1. pre-reactive complex in the gas-phase reaction of MoOF$_4$ with SiCl(OSiH$_3$)$_3$ to give MoOClF$_3$ and SiF(OSiH$_3$)$_3$, singlet; second reactant: a molecular model of a chloride; surface modeled: silica: r2SCAN-D4//ωB97X-D3(BJ) (remark: not checked against measurements) enthalpy relative to the separated reactants at 298 K -47.8 kJ mol⁻¹
2. conversion of adsorbed Ru(CH$_3$) and adsorbed oxygen into adsorbed Ru(CH$_2$) and adsorbed OH on Ru(0001): harmonic transition-state theory on RPBE//rev-vdW-DF2 log10(k$_f$/s⁻¹) at 200 °C, per site at unit coverages -5.2, log10(k$_f$/s⁻¹) at 300 °C, per site at unit coverages -2.3, log10(k$_f$/s⁻¹) at 400 °C, per site at unit coverages -0.3, log10 of the backward rate constant in site⁻¹ s⁻¹ at 300 °C and unit coverages 6.4
3. bare TiN(100) surface, reaction Mo(PhEt)2 → Mo(PhEt)* + PhEt* (Mo(PhEt)2 = bis(ethylbenzene)molybdenum) at a full inhibitor layer of pyridine (bound by pyridine → C5H4N* + ½ H2; 4.5 per nm²), less one molecule per cell,, surface cell area 1.78 nm²: rev-vdW-DF2//r2SCAN+rVV10 (remark: not checked against measurements; a structure isn't fully relaxed; from a constrained structure, not a true saddle) E$_{TS}$ relative to the separated reactants 4.81 eV, increase in TS energy caused by the inhibitor, relative to the uninhibited surface, each at its best site 4.61 eV
4. atomic H on Br-precovered Mo(110) (3.6 Br/nm²), supercell area of 1.12 nm²: RPBE//rev-vdW-DF2 (remark: the same calculation in rev-vdW-DF2 missed its lab check on clean surfaces) formation energy referenced to gas-phase H$_2$ -0.54 eV, ΔΔE_ads vs. clean surface (positive = weaker binding) 0.04 eV
5. gaseous Rh(O2CH)2⁺, singlet, cation of: bis(formato)rhodium: ωB97X-D3(BJ) (remark: a ground state's spin is unsure) charge on the Rh atom from Hirshfeld population analysis (HPA) 0.87 e, Hirshfeld charge on each formato ligand 0.06 e
6. Al_N in the TiN(001)/a-HfO$_2$/TiN(001) stack, 2.6 Å from the outermost electrode plane at interface 1, site bonded to 5 Ti, 8.6×10¹³ cm⁻²: HSE06 hybrid DFT (remark: one site in one model; the defect moves or rebonds away from this site; includes a wider rearrangement of the stack; only its sign was checked against measurements) Δφ$_{bn}$ (positive if EWF rises) -0.08 eV
7. theta-Al$_2$O$_3$, vacancy on the aluminum sublattice, charge -2, spin 1/2, on the Al site with 4 O at a mean 1.77 Å, about Cs symmetry, nucleus: Al with 6 O at 1.80 to 2.09 Å, part of the defect, 6.34 Å from the atom with the most spin: HSE06 hybrid DFT (remark: the isotropic part lacks core polarization) smallest-magnitude principal component of A(²⁷Al) 0.10 MHz, aluminum-27 A-tensor principal value ranked second by magnitude -0.11 MHz, aluminum-27 A-tensor principal value with the largest magnitude -0.12 MHz
8. perovskite SrTiO$_3$ supercell of 4 formula units with 1 Ti replaced by In and 1 H added interstitially, lowest-energy configuration found, zero stress, space group P1, pseudocubic axes with a ≤ b ≤ c: DFT (PBEsol) (remark: not checked against measurements; omits the quantum motion that keeps real SrTiO3 non-polar; includes local shifts around the defects) mean Ti polar displacement ⟨u$_a$⟩ 0.009 Å, average b-axis polar displacement of titanium atoms 0.032 Å, average c-axis polar displacement of titanium atoms 0.119 Å